- SiO2(101) surface (α-cristobalite) bearing 4.9 OH/nm² as single silanols, reaction O-HfCl3* + H2O2 → O-HfCl2(OOH)* + HCl (co-reactant's ligand exchange; following O-H* + HfCl4 → O-HfCl3* + HCl; the grafted Hf is bonded to one O and one OH of the surface), 1.63 nm² cell: transition-state theory on rev-vdW-DF2//r2SCAN+rVV10 (remark: r2SCAN+rVV10 missed its lab check on barriers; the products lie above the transition state) log10(k/s⁻¹) from the adsorbed state at 300 °C 5.6, log10(k/s⁻¹) from the adsorbed state at 400 °C 6.5
- clean Si(001)-2×1, reaction NH3(g) → NH2* + H* (dissociative adsorption) at the two atoms of one dimer (bare Si and bare Si), 2.36 nm² cell: transition-state theory on r2SCAN+rVV10 (remark: this method missed its lab check on barriers) log10(k/s⁻¹) from the adsorbed state at 400 °C 6.5, log10(k/s⁻¹) from the adsorbed state at 600 °C 7.9, log10(k/s⁻¹) from the adsorbed state at 800 °C 8.8, log10(k/s⁻¹) from the adsorbed state at 1000 °C 9.5
- clean Si(001)-(2×1) surface, reaction SiH2Cl2(g) → SiHCl2* + H* (dissociative adsorption) at the two atoms of one dimer (bare Ge and bare Ge), 2.36 nm² cell: transition-state theory on r2SCAN+rVV10 (remark: this method missed its lab check on barriers) log10(k/s⁻¹) from the adsorbed state at 800 °C 9.6, log10(k/s⁻¹) from the adsorbed state at 1000 °C 10.0
- a-Si3N4 surface at coverages of 4.3 nm⁻² for NH2 and 4.3 nm⁻² for NH, etch step (*N)SiF3 + HF(g) + NH3(g) → *NH + NH3(g) + SiF4(g) (HF breaking the last Si-N back bond, with NH3 as the proton's relay; once the site has reacted with 2 HF; the site also has a dative bond to *NH2), at the Si that starts bonded to F at 1.61, F at 1.61, F at 1.63, N at 1.73 and N at 2.15 Å, whose 1.73 Å bond breaks, 1.16 nm² cell: transition-state theory on HSE06-D3(BJ)//r2SCAN+rVV10 (remark: r2SCAN+rVV10 missed its lab check on barriers; a higher saddle may lie on the way; its edge-sharing tetrahedra may be unusually reactive; one patch of a glass that a learned potential made; one site of one small amorphous model; the surface is metastable, as it has a lower form) log10(k/s⁻¹) for barrier crossing from the adsorbed state at 25 °C -7.8, log10(k/s⁻¹) for barrier crossing from the adsorbed state at 250 °C 0.5, log10(k/s⁻¹) for barrier crossing from the adsorbed state at 600 °C 5.0